{"compound": "amorphous InGaZnO4 surface bearing 6.9 OH groups per nm²", "system": "reaction O-SiHCl2* + H2O → O-SiHCl(OH)* + HCl (co-reactant's ligand exchange; following O-H* + SiHCl3 → O-SiHCl2* + HCl; the grafted Si is bonded to one O of the surface), 1.16 nm² cell", "method": "r2SCAN+rVV10", "remark": "this method missed its lab check on barriers; a higher saddle may lie on the way; a lower path may exist; one patch of a glass that a learned potential made; the saddle covers only part of the step", "activation barrier relative to the adsorbed state [eV]": 1.07, "ETS relative to separated reactants [eV]": 0.27, "Eb,rev referenced to the adsorbed products [eV]": 0.56}
{"compound": "Ta2N", "space_group": "P-31m, #162", "system": "Si diffusion by exchange with a vacancy, on Ta's site, paired with a vacancy of Ta", "method": "PBEsol on r2SCAN geometries", "remark": "not checked against measurements", "vacancy–solute binding energy, positive for attraction [eV]": 1.00}
{"compound": "gas-phase ion-pair formation e⁻ + Ru(acac)2 → Ru(acac)⁺ + acac⁻ + e⁻", "system": "acac: acetylacetonato", "method": "B2GP-PLYP-D3(BJ)//ωB97X-D3(BJ)", "remark": "not checked against measurements", "reaction threshold energy from thermochemistry at 0 K [eV]": 8.37}
{"compound": "Ni(PF3)4 adsorbed on Ni-terminated δ-Ni2Si(100) (axes b < a < c)", "method": "detailed balance with unit sticking on r2SCAN+rVV10//rev-vdW-DF2", "remark": "the same calculation in rev-vdW-DF2 missed its lab check on binding energies; some starts fell apart, so it may be short-lived", "log10 k_des(200 °C) in s⁻¹": 9.6, "log10 k_des(300 °C) in s⁻¹": 11.0, "log10 k_des(400 °C) in s⁻¹": 11.9}
{"compound": "H12Si108 model of a-Si:H with 10% H", "system": "reaction Si-Si + H2 → Si-H + H-Si of one molecule with one Si-Si bond, mean over 3 typical bonds", "method": "PBE0-D3(BJ) on r2SCAN+rVV10 geometries", "remark": "the same calculation in r2SCAN+rVV10 missed its lab check on reaction energies; a learned potential made the glass; some cells of the glass have a lower form", "reaction energy relative to the gas-phase molecule and the pristine glass (negative = exothermic) [eV]": 0.76}
{"compound": "uncovered (111) face of iridium", "system": "Ta atom (bonded to 5 Cl, and to 3 Ir of the surface) of intact adsorbed TaCl5, coverage 0.98 per nm²", "method": "r2SCAN+rVV10", "minimum bond distance r_min(Ta–Cl) [Å]": 2.33, "d_max(Ta–Cl) [Å]": 2.56, "shortest Ta(adsorbate)–Ir(surface) bond length [Å]": 2.51, "largest Ta(adsorbate)–Ir(surface) bond distance [Å]": 2.91, "vertical distance above the highest heavy atom of the adsorbate-free surface [Å]": 2.3}
{"compound": "interstitial Cu at the Σ5 (210)[001] symmetric tilt grain boundary in diamond-cubic Si", "system": "most stable site, charge +1, one solute atom per 0.99 nm²", "method": "DFT (r2SCAN)", "remark": "no finite-size charge correction", "distance from the Cu solute to the nearest Si atom [Å]": 2.50, "Q_Bader(Cu solute) [e]": 0.18, "site volume of the Cu solute from Voronoi tessellation [Å3]": 18.0}
{"compound": "gas-phase dissociative electron attachment e⁻ + SiH2(NMe3) → SiH2⁻ + NMe3", "method": "PBE0-D3(BJ)//ωB97X-D3(BJ)", "remark": "not checked against measurements", "reaction threshold energy from thermochemistry at 0 K [eV]": 0.22}
{"compound": "bixbyite In2O3", "space_group": "Ia-3, #206", "system": "Br substitutional on O (BrO), charge +3, atom: Br with 1 O at 1.82 Å and 3 In at 2.57 to 2.85 Å, part of the defect", "method": "DFT (r2SCAN)", "QTAIM atomic charge of Br in the ground state [e]": 0.17}
{"compound": "an O vacancy with added H near the interface of SiO2 on the polar faces of 4H-SiC", "system": "0.9 Å into the amorphous SiO2 from interface 1, the Si face, (0001), of 4H-SiC against SiO2", "method": "hybrid DFT (HSE06)", "remark": "one site in one model; one charge is only metastable; the passivant doesn't stay bonded at the defect; this method missed its lab check", "position of the +3/+1 charge transition level relative to the valence-band maximum of 4H-SiC [eV]": -0.35, "position of the +2/+1 charge transition level relative to the valence-band maximum of 4H-SiC [eV]": -1.52}
{"compound": "monoclinic (P21/c) Hf0.5Zr0.5O2 with S on 3.12% of the anion sites", "system": "stress-free, one quasi-random Hf16Zr16O62S2 cell", "method": "r2SCAN+rVV10", "effective coordination number around S": 3.6, "mean bond length around S [Å]": 2.526}
{"compound": "H-terminated Ge(110)", "system": "reaction GeCl2(g) + H* → GeHCl2* (insertion in a surface bond) at a surface Ge atom, 1.36 nm² cell", "method": "rev-vdW-DF2//r2SCAN+rVV10", "remark": "not checked against measurements", "activation barrier relative to the adsorbed state [eV]": 1.22, "ETS relative to separated reactants [eV]": 0.65, "reverse barrier height Eb,rev [eV]": 1.45}
{"compound": "SiF3N(CH3)2* on Si-terminated TiSi2(021) (C49 phase, cell with a < c < b)", "method": "detailed balance with unit sticking on r2SCAN+rVV10//rev-vdW-DF2", "remark": "the same calculation in rev-vdW-DF2 missed its lab check on binding energies", "log10 k_des(200 °C) in s⁻¹": 11.8, "log10 k_des(300 °C) in s⁻¹": 12.7, "log10 k_des(400 °C) in s⁻¹": 13.2}
{"compound": "baddeleyite-type HfO2", "system": "Si–N complex (SiHf–NO), charge +2, spin 1/2, on the O site with 3 Hf at a mean 2.08 Å, about C1 symmetry, nucleus: O with 3 Hf at 2.04 to 2.13 Å, 2.66 Å from the atom with the most spin", "method": "DD-PBE0 on HSE06 geometries", "a_iso(¹⁷O) [MHz]": -2.87, "anisotropic ¹⁷O hyperfine coupling constant b (A∥ = a + 2b) [MHz]": -2.02, "quadrupolar coupling constant χ of oxygen-17 [MHz]": 1.01, "atomic spin population (Voronoi partitioning) [electrons]": 0.010}
{"compound": "gas-phase silylation TiCpCl3 + SiH4 → Ti(SiH3)Cl3 + CpH", "method": "transition-state theory with Eckart tunneling on PW6B95-D3(BJ)//ωB97X-D3(BJ)", "remark": "not checked against measurements", "log10 of the high-pressure-limit rate constant (cm³ molecule⁻¹ s⁻¹) at 100 °C": -50.1, "log10 of the high-pressure-limit rate constant (cm³ molecule⁻¹ s⁻¹) at 200 °C": -42.5, "log10 of the high-pressure-limit rate constant (cm³ molecule⁻¹ s⁻¹) at 300 °C": -37.4, "log10 of the high-pressure-limit rate constant (cm³ molecule⁻¹ s⁻¹) at 400 °C": -33.8}
{"compound": "gas-phase dissociative ionization e⁻ + YMe2(OH) → YMe2 + OH⁺ + 2 e⁻", "method": "CCSD(T)//ωB97X-D3(BJ)", "remark": "not checked against measurements", "reaction threshold energy from thermochemistry at 0 K [eV]": 18.45}
{"compound": "Sc-doped SrHfO3 perovskite with 1 Sc on Hf sites and 1 interstitial hydrogen per 8 f.u.", "system": "lowest arrangement found, stress-free, space group P1, pseudocubic axes a ≤ b ≤ c", "method": "PBEsol on r2SCAN+rVV10 geometries", "remark": "not checked against measurements", "a-axis Born effective charge averaged over the Sc atoms [e]": 4.35, "average Born effective charge of Sc along the b axis [e]": 4.47, "⟨Z*cc⟩ of Sc [e]": 3.80, "a-axis Born effective charge averaged over the O atoms [e]": -2.71, "average Born effective charge of O along the b axis [e]": -2.69, "⟨Z*cc⟩ of O [e]": -2.65}
{"compound": "(10-10) face of GaN with one F adsorbed on each topmost Ga site and one H on each topmost N site", "system": "etch step *NH + HCl(g) → Cl (on 1 Ga) + *NH-H (HCl splitting its H-Cl bond), 0.99 nm² cell", "method": "transition-state theory on HSE06-D3(BJ)//r2SCAN+rVV10", "remark": "not checked against measurements", "log base 10 of the number of barrier crossings per second per open site from the gas at 25 °C and 1 Torr": -23.5, "log base 10 of the number of barrier crossings per second per open site from the gas at 250 °C and 1 Torr": -12.4, "log base 10 of the number of barrier crossings per second per open site from the gas at 600 °C and 1 Torr": -6.4, "log10 k (k in s⁻¹, reaction from the adsorbed state, 25 °C)": -21.7, "log10 k (k in s⁻¹, reaction from the adsorbed state, 250 °C)": -7.5, "log10 k (k in s⁻¹, reaction from the adsorbed state, 600 °C)": 0.0}
{"compound": "one yttrium atom on a free-standing, defect-free hexagonal BN monolayer", "system": "where it lands, in a periodic sheet of 72 atoms", "method": "HSE06+rVV10 on r2SCAN+rVV10 geometries", "E_HOMO − E_vac (atom side) [eV]": -3.51, "E_LUMO − E_vac (atom side) [eV]": -2.07}
{"compound": "aqueous equilibrium [WO3(OH)]⁻ + Cl⁻ + H2O + H⁺ ⇌ [WO2Cl(OH)2(H2O)]⁻", "method": "ωB97M-V/SMD//B3LYP-D4 with 12 explicit outer waters plus a DLPNO-CCSD(T) correction found without them", "remark": "not checked against measurements, and ωB97M-V/SMD's mean absolute error on binding constants is 1.8 log units", "log K value for the reaction at 25 °C": 0.8}
{"compound": "HF attack on a Si(OSiH3)F2-OSiH3 cluster representing SiO2 with Si–O bond rupture in aqueous medium", "system": "3 further explicit waters, etchant at 1 mol/L, associative path", "method": "DLPNO-CCSD(T)/CBS//B3LYP-D4 plus ωB97M-V/SMD solvation", "remark": "this method missed its lab check; the change with temperature is unreliable", "log10 of the per-bond transition state theory rate in s⁻¹ at 80 °C in 1 M etchant": 3.5}
{"compound": "amorphous In-Zn-O with In:Zn = 1:3", "system": "In atom (bonded to 5 O; to 6 O without the defect; 2.66 Å from the defect) at an O vacancy (charge +2; the missing O was bonded to 2 In and 2 Zn; nearest metals In at 2.2 Å, Zn at 2.5 Å, Zn at 2.5 Å, In at 2.7 Å and In at 3.2 Å)", "method": "DFT (r2SCAN)", "remark": "not checked against measurements; a learned potential made the glass; without the cell's charged background, about 0.2 eV higher per unit of positive charge; with the core hole its sign may differ", "In 1s binding energy shift in the initial-state approximation, relative to the In mean in the pristine film [eV]": 0.26, "defect-induced initial-state shift in the In 1s binding energy of the same atom [eV]": 0.09}
{"compound": "gas-phase dissociative electron attachment e⁻ + SnMe3(CF3) → SnMe3⁻ + CF3", "method": "ωB97M-V//ωB97X-D3(BJ)", "remark": "not checked against measurements", "reaction threshold energy from thermochemistry at 0 K [eV]": 1.57}
{"compound": "bare W(110)", "system": "reaction Ta(NtBu)(NMe2)3 → C10H26N4Ta* + H* (by C-H scission; Ta(NtBu)(NMe2)3 = (tert-butylimido)tris(dimethylamido)tantalum), 1.13 nm² cell", "method": "RPBE//r2SCAN+rVV10", "remark": "r2SCAN+rVV10 missed its lab check on barriers", "activation energy from the adsorbed state [eV]": 0.69, "ETS relative to the separated reactants [eV]": 0.36}
{"compound": "SnMe4 adsorbed on hydroxylated α-Al2O3(0001), with 15.3 bridging OH per nm²", "system": "coverage 0.73 per nm², intact", "method": "r2SCAN+rVV10", "surface distortion energy [eV]": 0.01, "ΔE_def of the adsorbate [eV]": 0.04, "E_int between the deformed adsorbate and surface [eV]": -0.57, "nonlocal vdW term of the adsorption energy [eV]": -0.33}
{"compound": "isolated neutral O–In atom pair", "system": "lowest electronic state found, classical scattering by the repulsive part of the potential, by centre-of-mass energy", "method": "scalar-relativistic Hartree-Fock", "remark": "not checked against measurements", "MTCS at 100 eV [Å²]": 3.04, "MTCS at 300 eV [Å²]": 1.76, "MTCS at 1000 eV [Å²]": 0.875, "MTCS at 3000 eV [Å²]": 0.399}
{"compound": "gaseous V(OiPr)", "system": "name: isopropoxovanadium", "method": "ωB97X-D3(BJ)", "d(V–O) [Å]": 1.806}
{"compound": "[1-10] asymmetric tilt grain boundary Σ11 (441)//(-2-25) of fcc gold", "method": "RPBE", "remark": "the same calculation in r2SCAN missed its lab check; a lower structure may exist; may depend on the cell's size", "excess energy of the grain boundary per unit area [J m⁻²]": 0.266}
{"compound": "amorphous SiO2 with 4.1 OH per nm²", "system": "Si atom (in Cl4Si2; bonded to 3 Cl and Si) of the adsorbed product of the step O-H* + O-Si(SiCl3)Cl2* → (O)2Si(SiCl3)Cl* + HCl (earlier: Si2Cl6 binds at O-H and loses Cl as HCl; SiCl3 = trichlorosilyl), coverage 0.69 per nm²", "method": "HSE06 ΔSCF on r2SCAN+rVV10 geometries", "remark": "not checked against measurements; one small patch, and a learned potential made the glass; the surface is metastable, as it has a lower form; the product may have lower forms", "Si 2p3/2 binding energy shift relative to Si bonded to 3 Cl and Si in gas-phase Si2Cl6 [eV]": -0.75}
{"compound": "reaction Ru(EtCp)(dmpd)* → Ru(EtCp)* + dmpd* on Ru(0001) precovered with 5.0 H per nm²", "system": "1.59 nm² cell, dmpd: 2,4-dimethylpentadienyl", "method": "RPBE//rev-vdW-DF2", "remark": "the search may have missed a lower arrangement of the layer; any barrier to entering the layer is left out; DFT didn't follow the whole path", "transition-state energy relative to the gas-phase reactant [eV]": 1.79}
{"compound": "Si4O5N2 layer on the (001) surface of silicon", "system": "O atom (bonded to 2 Si at 1.62 to 1.65 Å with an angle of 166°; 3.3 Å from the defect's centre; 0.6 Å into the amorphous Si4O5N2 from the interface) at a Si dangling bond (backed by three Si, a centre of the Pb family) with added F (charge 0; 0.9 Å into the Si from the interface) in a stack", "method": "PBEsol ΔSCF on HSE06 geometries", "remark": "atoms' shifts narrowly missed their lab check; one small model of the interface", "change in the same atom's O 1s binding energy on introducing the defect [eV]": -0.05, "initial-state component of the O 1s CLS vs. the same atom in the defect-free cell [eV]": -0.11, "ΔEB^final(O 1s), screening term only, vs. the same atom without the defect [eV]": 0.06}
{"compound": "AlAs", "system": "In substitutional on Al (InAl), neutral", "method": "hybrid DFT (HSE06)", "direction-independent on-site spring constant k of indium [eV/Å²]": 9.5}